Calculated properties

## GdVO4 in I41/amd, (110) surface, ending in 2 O over GdV, from the bulk band edges
DFT (r2SCAN) results
VBM depth below vacuum: 8.05 eV

## V3AsTe3(11-20) slab in No. 176, Te-terminated, with Te, VTe and V beneath, from the bulk band edges
hybrid DFT (HSE06) results
VBM depth below vacuum: 5.39 eV

## Rb2B12H12(111) slab in No. 202, terminated by 3 H, with Rb beneath, from the bulk band edges
DFT (r2SCAN) results
VBM depth below vacuum: 6.98 eV

## Gd2WO6 in P212121, (120) surface, ending in half a plane of O over half a plane of O and O, from the bulk band edges
hybrid DFT (HSE06) results
VBM depth below vacuum: 7.79 eV

## BaW2TeO9 in P21, (001) surface, ending in Ba over O, from the bulk band edges
hybrid DFT (HSE06) results
VBM depth below vacuum: 6.52 eV

## Ag2InBS4 in I-4, (101) surface, ending in S over B, S and In, from the bulk band edges
hybrid DFT (HSE06) results
VBM depth below vacuum: 6.45 eV

## RbGdTe4 in P4/nbm, (101) surface, ending in Te over Te, from the bulk band edges
r2SCAN+rVV10 results
VBM depth below vacuum: 4.20 eV

## SnS(130) slab in No. 36, S-terminated, with Sn beneath, from the bulk band edges
r2SCAN+rVV10 results
VBM depth below vacuum: 5.36 eV
experiment: SnS (Pnma): ionisation energy 4.71 eV (single crystal, 300 K, XPS)

## Na2CdCl4(110) slab in No. 55, Na-terminated, with Cl beneath, from the bulk band edges
DFT (r2SCAN) results
VBM depth below vacuum: 7.09 eV

## KNaThF6(0001) slab in No. 147, K-terminated, with 3 F beneath, from the bulk band edges
hybrid DFT (HSE06) results
VBM depth below vacuum: 8.78 eV

## Sr4Sn3O10 in I4/mmm, (001) surface, ending in O over Sr, from the bulk band edges
DFT (r2SCAN) results
VBM depth below vacuum: 4.74 eV

## P2TeS6(0001) slab in No. 146, terminated by 3 S, with P beneath, from the bulk band edges
r2SCAN+rVV10 results
VBM depth below vacuum: 6.21 eV